## Na3SbO4 [P2/c]
DFT-HSE06 results
calculated electronic band gap: 4.21 eV

## BaPt2O4 [C2/m]
r²SCAN+rVV10 results
calculated electronic band gap: 1.76 eV

## LaMgBeH7 [P1]
DFT-HSE06 results
calculated electronic band gap: 3.58 eV

## AgSbP2S6 [P-31c]
DFT-HSE06 results
calculated electronic band gap: 2.09 eV

## Rb2Zn3S4 [Ibam]
DFT-HSE06 results
calculated electronic band gap: 3.92 eV

## Rb2BaSnTe4 [I-42m]
DFT-HSE06 results
calculated electronic band gap: 1.77 eV

## Lu2ZrRh3 [P-3m1]
DFT-PBE results
calculated electronic band gap: 0.00 eV

## ThTiO4 [P2/c]
DFT-HSE06 results
calculated electronic band gap: 4.67 eV

## LiTaIr2 [Fm-3m]
DFT-r2SCAN results
calculated electronic band gap: 0.00 eV

## ThNTe2 [Cmcm]
r²SCAN+rVV10 results
calculated electronic band gap: 0.00 eV

## ZrPd3Si3 [Cmcm]
DFT-r2SCAN results
calculated electronic band gap: 0.00 eV

## Cs2Na2SiSe4 [Ibam]
DFT-HSE06 results
calculated electronic band gap: 3.15 eV

## hexagonal Y(OH)3 [P6_3/m]
r²SCAN+rVV10 results
calculated electronic band gap: 4.34 eV

## Rb3Sb7 [R-3]
DFT-HSE06 results
calculated electronic band gap: 1.24 eV

## Fe2O3 [Imm2]
DFT-PBE results
calculated electronic band gap: 0.89 eV
experiment: Fe2O3 (α): band gap 2.2 eV (300 K, indirect)

## ordered PbHf0.5Ti0.5O3 [P4mm]
DD-r²SCANH with spin-orbit coupling results
calculated electronic band gap: 3.70 eV

## Ba2Co2O5 [P4/mmm]
r²SCAN+U results
calculated electronic band gap: 0.45 eV

## VSeCl [I-4m2]
DFT-r2SCAN results
calculated electronic band gap: 0.61 eV

## CaPb4Te5 [I4/mmm]
DFT-HSE06 results
calculated electronic band gap: 1.42 eV

## Cs2SnAs2S6 [P-3m1]
DFT-HSE06 results
calculated electronic band gap: 1.21 eV

## rhombohedral BiAlO3 [R3c]
DFT-HSE06 results
calculated electronic band gap: 4.22 eV

## RaSnCl6 [R-3]
DFT-HSE06 results
calculated electronic band gap: 4.02 eV

## Ag2SnTe3 [P-3m1]
DFT-HSE06 results
calculated electronic band gap: 0.00 eV
experiment: Ag2SnTe3 (phase not stated): band gap 0.08 eV (thermal gap, transport)

## ordered Rb0.6Na0.4LuO2 [R-3m]
DFT-HSE06 results
calculated electronic band gap: 5.13 eV